When wz-GaN with a cation-site La concentration of 8.33% ((0001) layer biaxially strained by +1%, one Ga44La4N48 quasirandom cell, no configurational averaging) is calculated with r²SCAN (remark: not checked against measurements), the longitudinal acoustic velocity along c (open circuit) is 7.35 km/s.
We ran HSE on Ni in an interstitial position (Ni(i)) in monoclinic HfO2 (#14) (charge +1, spin 1/2, about Ci symmetry, nucleus: Ni with 4 O at 1.98 to 1.99 Å and 2 Hf at 2.47 to 2.48 Å, part of the defect and with the most spin) (remark: transition-metal guests' couplings missed their lab check; the orbital term is left out, and may be large) and found that its ⁶¹Ni anisotropic hyperfine coupling (A_∥ − A_iso)/2 is 85.5 MHz.
We ran r²SCAN on a Ga atom (bonded to 5 O; to 4 O without the defect; 2.34 Å from the defect) at interstitial H (charge +1; as a hydroxyl; nearest metals Ga at 2.3 Å, Ga at 2.4 Å, In at 2.6 Å, Ga at 3.0 Å and Ga at 3.0 Å) in amorphous InGaZnO4 cooled from the melt at 3 K/ps (remark: not checked against measurements; a learned potential made the glass; without the cell's charged background, about 0.2 eV higher per unit of positive charge; with the core hole its sign may differ) and found that its Ga 1s binding energy shift in the initial-state approximation, relative to the Ga mean in the pristine film is 0.33 eV and its defect-induced initial-state shift in the Ga 1s binding energy of the same atom is 0.38 eV.
We ran r2SCAN+rVV10 on rev-vdW-DF2 geometries on an ordered monolayer of the alcohol C12H26O (R-OH → RO* + ½ H2, R = dodecyl) on bare Ru(0001) (remark: this kind of calculation missed its lab check) and found that its energetically most favorable coverage on a per-molecule basis (out of 3.97, 4.54 and 5.29) is 4.54 molecules/nm².
We ran r2SCAN + Boltzmann transport with a constant mean free path on Ni2HfSb (#194) (r2SCAN lattice parameters and atomic positions) (remark: this method missed its lab check; so anisotropic that a polycrystal's value can lie far from the mean) and found that its 295 K ordinary Hall coeff. (low field, B along a, − for electrons, + for holes) is 2.16 ×10⁻¹⁰ m³/C, its ordinary Hall coefficient R_0 in the low-field limit (T = 295 K, H ∥ c, negative for electrons) is 5.06 ×10⁻¹⁰ m³/C and its ordinary ⟨R_H⟩ (295 K, B → 0, orientation average) is 3.13 ×10⁻¹⁰ m³/C.
We ran B3LYP-D4/C-PCM on the second intermediate in the aqueous cleavage of the Si-O bond of Si(OH)3-OTi(OH)3 (a cluster model of a silicate of Ti) by water (helped by H3PO4) (3 further explicit waters, etchant at 1 mol/L, associative path; at this point: adduct) and found that its Si–O_LG distance (LG: leaving group) is 1.839 Å.
We ran PBEsol on HSE06 geometries on the Au–O complex (Au(Si)–O(i)) in diamond cubic Si (#227) (charge 0, spin 1/2, about Cs symmetry, nucleus: Si with 3 Si at 2.33 to 2.40 Å and 1 Au at 2.37 Å, 4.11 Å from the atom with the most spin) (remark: the isotropic part lacks core polarization) and found that its ²⁹Si Fermi contact term is 7.75 MHz and its axial component b of the ²⁹Si hyperfine tensor (A∥ = a + 2b) is 0.60 MHz.
We ran GGA-PBEsol on the band of the Si-H stretch of SiH bonded to three C (2 modes per cell) at the reacting site before the step H* + H* → H2(g) (at two neighbouring atoms of a step's edge (Si-H and Si-H); with very narrow terraces) on H-passivated 4H-SiC(000-1) with single-bilayer steps (supercell cross-section 2.6 nm²) and found that its bond length averaged over the stretching bonds is 1.512 Å.